DFT results

DFT (r2SCAN) gives Zr2AlN3(001) surface in I4/mmm (film thickness 13.3 Å) a density of electronic states g(E) within roughly 0.2 eV on either side of the Fermi level of 0.333 states/eV per atom.

optB88-vdW predicts that a (001)-oriented slab of GaAl4 (slab thickness ca. 12 Å, Miller indices {311} in the underlying cubic lattice, Tl substitution at the outermost Al positions) has a density of electronic states g(E) within roughly 0.2 eV on either side of the Fermi level of 0.372 states/eV per atom.

DFT (r2SCAN) gives a nanosheet of HfTe2 in P-3m1 (N = 2 layers) a density of electronic states g(E) within roughly 0.2 eV on either side of the Fermi level of 0.216 states/eV per atom.

DFT (PBEsol) predicts that PtCoSi4 in R-3m has a density of electronic states g(E) within roughly 0.2 eV on either side of the Fermi level of 0.185 states/eV per atom.

DFT-LDA predicts that the (010) surface of CoNi2Al3 in P21/m (8.0 Å film) has a density of electronic states g(E) within roughly 0.2 eV on either side of the Fermi level of 0.541 states/eV per atom.

DFT (r2SCAN) gives a (110)-oriented slab of CoFe (thickness of about 8 Å, with substitution of the outermost Fe by Ti) (remark: doubtful) a density of electronic states g(E) within roughly 0.2 eV on either side of the Fermi level of 0.430 states/eV per atom, a spin polarization near E_F of -1.28 % and a largest local spin magnetic moment μ_spin of 3.023 Bohr magnetons.

DFT (PBE) predicts that Nb4C2PS in P-6m2 has a density of electronic states g(E) within roughly 0.2 eV on either side of the Fermi level of 0.426 states/eV per atom, a Voigt–Reuss–Hill shear modulus of 113.5 GPa, a Young's modulus E in the Hill approximation of 288.0 GPa, a stiffness matrix element C11 of 333.6 GPa, a stiffness matrix element C12 of 100.9 GPa and a stiffness matrix element C13 of 167.2 GPa.

DFT (PBEsol) predicts that NbWMoSi6(100) surface in Fmm2 (film thickness 4.6 Å) has a density of electronic states g(E) within roughly 0.2 eV on either side of the Fermi level of 0.671 states/eV per atom.

DFT (PBEsol) predicts that δ2-MoN(10-10) surface (film thickness 5.0 Å) has a density of electronic states g(E) within roughly 0.2 eV on either side of the Fermi level of 0.564 states/eV per atom.

DFT (PBEsol) gives ZrWC(11-20) surface in P3m1 (film thickness 4.7 Å) a density of electronic states g(E) within roughly 0.2 eV on either side of the Fermi level of 0.619 states/eV per atom.

DFT (PBEsol) gives TaRu3(111) surface in Pm-3m (film thickness 6.7 Å) a density of electronic states g(E) within roughly 0.2 eV on either side of the Fermi level of 1.197 states/eV per atom.

DFT (r2SCAN) gives the (010) surface of Nb4As3P in Cm (5.1 Å film) a density of electronic states g(E) within roughly 0.2 eV on either side of the Fermi level of 0.687 states/eV per atom.

PW91 predicts that HfTi2(11-20) surface in P-6m2 (film thickness 11.6 Å) has a density of electronic states g(E) within roughly 0.2 eV on either side of the Fermi level of 1.431 states/eV per atom.

DFT (PBE) predicts that NbMn2Al in Fm-3m has a density of electronic states g(E) within roughly 0.2 eV on either side of the Fermi level of 0.760 states/eV per atom, an average v_F of 2.288 10⁵ m/s, a spin polarization near E_F of -97.39 % and a largest local spin magnetic moment μ_spin of 1.179 Bohr magnetons.

DFT-LDA gives PdNiSi2(100) surface in Pmn2_1 (film thickness 5.1 Å) a density of electronic states g(E) within roughly 0.2 eV on either side of the Fermi level of 0.374 states/eV per atom.

DFT (PBEsol) gives C49 HfGe2(010) surface (film thickness 22.1 Å) a density of electronic states g(E) within roughly 0.2 eV on either side of the Fermi level of 0.293 states/eV per atom.